We ran r2SCAN on FeCoNi3 [Cmcm] and found that its mean Bader effective charge Q_B of Fe is 0.46 e, its mean Bader effective charge Q_B of Co is 0.09 e and its mean Bader effective charge Q_B of Ni is -0.18 e.

We ran r2SCAN+U on Sr2Fe2F10·H2O [Cmce] and found that its mean Bader effective charge Q_B of Sr is 1.75 e, its mean Bader effective charge Q_B of Fe is 2.14 e, its mean Bader effective charge Q_B of O is -1.26 e, its mean Bader effective charge Q_B of H is 0.67 e and its mean Bader effective charge Q_B of F is -0.79 e.

We ran r2SCAN+U+rVV10 on C₄H₈CoO₇ [P1̄] and found that its mean Bader effective charge Q_B of Co is 1.49 e, its mean Bader effective charge Q_B of H is 0.50 e, its mean Bader effective charge Q_B of C is 0.84 e and its mean Bader effective charge Q_B of O is -1.27 e.

We ran r2SCAN+U+rVV10 on Tl₃Mn₂GeCl₉ [P3̄m1] and found that its mean Bader effective charge Q_B of Tl is 0.81 e, its mean Bader effective charge Q_B of Mn is 1.46 e, its mean Bader effective charge Q_B of Ge is 1.22 e and its mean Bader effective charge Q_B of Cl is -0.73 e.

We ran r2SCAN+rVV10 on Ba6Sb2NSe [P21/c] and found that its mean Bader effective charge Q_B of Ba is 1.21 e, its mean Bader effective charge Q_B of Sb is -1.96 e, its mean Bader effective charge Q_B of N is -1.89 e and its mean Bader effective charge Q_B of Se is -1.49 e.

When CsKPoO3 [P-3m1] is calculated with r2SCAN, the mean Bader effective charge Q_B of Cs is 0.84 e, the mean Bader effective charge Q_B of K is 0.86 e, the mean Bader effective charge Q_B of Po is 1.95 e and the mean Bader effective charge Q_B of O is -1.22 e.

We ran r2SCAN+rVV10 on ZnIn₂SeS₃ [P2/m] and found that its mean Bader effective charge Q_B of Zn is 0.87 e, its mean Bader effective charge Q_B of In is 1.37 e, its mean Bader effective charge Q_B of Se is -0.76 e and its mean Bader effective charge Q_B of S is -0.95 e.

We ran r2SCAN on MnCo₂Ni₅ [Fmm2] and found that its mean Bader effective charge Q_B of Mn is 0.66 e, its mean Bader effective charge Q_B of Co is 0.13 e and its mean Bader effective charge Q_B of Ni is -0.19 e.

When K₂LaPaTe₄ [P2/m] is calculated with r2SCAN+rVV10, the mean Bader effective charge Q_B of K is 0.79 e, the mean Bader effective charge Q_B of La is 1.71 e, the mean Bader effective charge Q_B of Pa is 1.80 e and the mean Bader effective charge Q_B of Te is -1.27 e.

We ran r2SCAN+rVV10 on SrLaSe₂ [P4/mmm] and found that its mean Bader effective charge Q_B of Sr is 1.44 e, its mean Bader effective charge Q_B of La is 1.60 e and its mean Bader effective charge Q_B of Se is -1.52 e.

When CsPdCr₂O₈ [P3̄] is calculated with r2SCAN, the mean Bader effective charge Q_B of Cs is 0.93 e, the mean Bader effective charge Q_B of Pd is 1.51 e, the mean Bader effective charge Q_B of Cr is 2.18 e and the mean Bader effective charge Q_B of O is -0.85 e.

We ran r2SCAN on Ba₂In₃Sn₄ [Cmce] and found that its mean Bader effective charge Q_B of Ba is 1.21 e, its mean Bader effective charge Q_B of In is -0.03 e and its mean Bader effective charge Q_B of Sn is -0.58 e.

When GdBiCu₂O₂S₂ [P4mm] is calculated with r2SCAN, the mean Bader effective charge Q_B of Gd is 2.07 e, the mean Bader effective charge Q_B of Bi is 1.85 e, the mean Bader effective charge Q_B of Cu is 0.44 e, the mean Bader effective charge Q_B of O is -1.30 e and the mean Bader effective charge Q_B of S is -1.11 e.

We ran r2SCAN+rVV10 on Rb₃Bi₂Cl₉ [P321] and found that its mean Bader effective charge Q_B of Rb is 0.90 e, its mean Bader effective charge Q_B of Bi is 1.72 e and its mean Bader effective charge Q_B of Cl is -0.68 e.

When La₂PdZn₄Si₃ [P4̄m2] is calculated with r2SCAN, the mean Bader effective charge Q_B of La is 1.51 e, the mean Bader effective charge Q_B of Pd is -0.81 e, the mean Bader effective charge Q_B of Zn is 0.00 e and the mean Bader effective charge Q_B of Si is -0.74 e.

When PdScTeO6 [P42nm] is calculated with r2SCAN, the mean Bader effective charge Q_B of Pd is 1.38 e, the mean Bader effective charge Q_B of Sc is 2.15 e, the mean Bader effective charge Q_B of Te is 3.41 e and the mean Bader effective charge Q_B of O is -1.16 e.